DFT results

1. Sr6AuAs2N (P2_1/c, monoclinic): r2SCAN+rVV10 plasma frequency 0.45 eV, rms Fermi velocity 1.56 ×10⁵ m/s, resistivity times mean free path 404 ×10⁻¹⁶ Ω m², lowest plasma frequency 0.31 eV, highest plasma frequency 0.63 eV, resistivity times mean free path along best axis 229 ×10⁻¹⁶ Ω m²
2. thulium manganese germanide (TmMnGe) (P-62m, hexagonal): r2SCAN largest spin moment within a sphere without 4f moments 3.75 μB
3. Sr7TeI12 (R-3, rhombohedral): r2SCAN+rVV10 mean Bader basin volume (Sr) 20.4 Å³, mean Bader basin volume (Te) 53.4 Å³, mean Bader basin volume (I) 58.4 Å³
4. TlYHgF6 (P312): HSE06 theoretical least direct gap 4.42 eV, theoretical band gap with spin-orbit coupling 4.25 eV, theoretical least direct gap with spin-orbit coupling 4.40 eV
5. intermetallic Ba2In7Sn (P-4m2, tetragonal): r2SCAN plasma frequency 4.55 eV, rms Fermi velocity 9.50 ×10⁵ m/s, resistivity times mean free path 24.0 ×10⁻¹⁶ Ω m², lowest plasma frequency 1.79 eV, highest plasma frequency 5.43 eV, resistivity times mean free path along best axis 17.2 ×10⁻¹⁶ Ω m²
6. AcBiOS2 (P4/nmm, tetragonal): r2SCAN energy above hull 0.0 meV/atom, cohesive energy 4.84 eV/atom, density 7.08 g/cm³, formation energy with spin-orbit coupling -1.870 eV/atom
7. scandium platinum silicide (ScPtSi2) (Cmcm, orthorhombic): r2SCAN energy of formation -0.9 eV per atom
8. intermetallic WMo2 (Cmmm, orthorhombic): r2SCAN energy of formation 0.0 eV per atom
9. intermetallic SrAu6Sn2 (P4/mmm, tetragonal): r2SCAN (remark: metallic, and in good metals electrons carry most of the heat) bulk over shear modulus 5.30, longitudinal sound speed 2.90 km/s, transverse sound speed 1.13 km/s, mean sound speed 1.28 km/s, Debye temperature 136 K, minimum lattice thermal conductivity 0.36 W/(m K)
10. Rh2PtSb (P4/mmm): r2SCAN interband ε2 (3 eV) 21, interband ε2 (5 eV) 9.7
11. Ce2HfGeN5 (Cmc2_1, orthorhombic): r2SCAN magnetisation 0.080 T, spin polarisation at Fermi level 87 %
12. MgNiP4O12 (C2/c, monoclinic): r2SCAN+U electron density of states mass 28 m_e, effective density of conduction states at 300 K 3.8e+21 per cm³, distance to the next conduction band of its spin 0.15 eV, hole mass 5.2 m_e, hole density of states mass 12 m_e, effective density of valence states at 300 K 1e+21 per cm³
13. CeNiCl6 (P-31m): r2SCAN+U+rVV10 nearest neighbours (Ni–Cl) 2.42 Å, nearest neighbours (Ce–Cl) 2.63 Å
14. rubidium scandium uranium telluride (Rb2Sc2UTe6) (C2/m, monoclinic): r2SCAN+rVV10 electron density of states mass 7.6 m_e, effective density of conduction states at 300 K 5.3e+20 per cm³, distance to the next conduction band of its spin 0.05 eV, hole mass 0.77 m_e, hole density of states mass 1.2 m_e, effective density of valence states at 300 K 3.5e+19 per cm³
15. YPd14Sn (P4/mmm): r2SCAN nearest neighbours (Pd–Pd) 2.77 Å, nearest neighbours (Pd–Sn) 2.82 Å, nearest neighbours (Y–Pd) 2.82 Å
16. potassium gallium plutonium bromide (K2GaPuBr6) (P2_1/c, monoclinic): r2SCAN+U theoretical band gap 1.7 eV
17. Ag2SiS3 (Cc, monoclinic): r2SCAN elastic constant (C46) -3.8 GPa
18. iridium palladium boride (IrPdB) (Fdd2, orthorhombic): r2SCAN shear modulus 76.4 GPa, Young's modulus 208 GPa, Poisson ratio 0.36, density 13.8 g/cm³, hydrostatic bulk modulus 249 GPa, universal anisotropy index 1.1
19. intermetallic Mg6Pt2Sn (Immm, orthorhombic): r2SCAN reflectance (450 nm) 66 %, reflectance (550 nm) 74 %, reflectance (633 nm) 76 %, reflectance (650 nm) 75 %
20. Cu2ZnGeTe4 (I-4, tetragonal): HSE06 with spin–orbit coupling electron mass in the lightest direction 0.26 m_e, electron mass in the heaviest direction 0.31 m_e, electron density of states mass 0.42 m_e, effective density of conduction states at 300 K 6.9e+18 per cm³, hole mass 0.38 m_e, hole mass in the lightest direction 0.37 m_e
21. intermetallic NiRh4Ga3 (R-3m, rhombohedral): r2SCAN net moment 0.2 μB per atom
22. gold ruthenium fluoride (AuRuF6) (C2/m, monoclinic): r2SCAN+rVV10 electron density of states mass 11 m_e, effective density of conduction states at 300 K 9.2e+20 per cm³, distance to the next conduction band of its spin 0.04 eV, hole mass 2.3 m_e, hole density of states mass 4.0 m_e, effective density of valence states at 300 K 2e+20 per cm³
23. intermetallic Pd6CuAg2 (C2/m, monoclinic): r2SCAN states at the Fermi level per eV per atom of its element (Pd 4d) 1.25, states at the Fermi level per eV per atom of its element (Cu 3d) 0.26, states at the Fermi level per eV per atom of its element (Ag 4d) 0.087
24. intermetallic Sc2FePd (P4/mmm, tetragonal): r2SCAN magnetisation 0.20 T, spin polarisation at Fermi level -44 %